formula; case; functional; remark; +4/+3 ionization level above the VBM of bixbyite In2O3 [eV]
W-for-In substitution with H introduced near the bixbyite In2O3(001)/amorphous Al2O3 heterointerface; distance to interface 1: 6.6 Å, bixbyite In2O3 side; TASK; "one site in one model; the passivant doesn't stay bonded at the defect; an unsure charge correction; the same calculation in HSE06 missed its lab check"; 2.01